DFT results

With RPBE//r²SCAN+rVV10, we obtain for the reaction Co(THF)2* + 2 Cl* → Co vacancy + CoCl2(THF)2(g) at a top Co atom (originally bonded to 5 Cl) on CoCl2(10-14) surface (surface unit cell of 1.49 nm²) (remark: not checked against measurements) a desorption energy of the etch product of -0.50 eV. Calculations on a (111) superlattice of perovskite SrTiO3 and SrZrO3 (3 and 1 cation planes in turn, stress-free, space group P-1, pseudocubic axes a ≤ b ≤ c) with r²SCAN+rVV10 (remark: not checked against measurements) yield a lattice constant a of 3.936 Å, a lattice constant b of 3.943 Å, a lattice constant c of 3.970 Å, a volume per formula unit of 61.62 Å³, a mean bond angle at the anions that join octahedra of 167.8 degrees and a largest deviation of a cell angle from 90° of 0.3 degrees. With CCSD(T)//ωB97X-D3(BJ), we obtain for the gas-phase dissociative electron attachment e⁻ + AlMe2(NMe3) → AlMe2⁻ + NMe3 (remark: not checked against measurements) a thermochemical threshold energy at 0 K of 0.11 eV. Calculations on a Ga atom (bonded to 4 O; 3.66 Å from the defect) at an O vacancy holding two H (charge +2; as one H on metal and a hydroxyl; the missing O was bonded to 2 In, 1 Ga and 1 Zn; nearest metals In at 1.6 Å, Ga at 2.4 Å, In at 2.5 Å, Zn at 2.8 Å and In at 3.7 Å) in a-InGaZnO (In:Ga:Zn = 4:1:1) with LAK on r²SCAN geometries (remark: such values missed their lab check; a learned potential made the glass; the sign means little, as η is near 1) yield a quadrupole coupling C_Q of ⁷¹Ga of 10.7 MHz.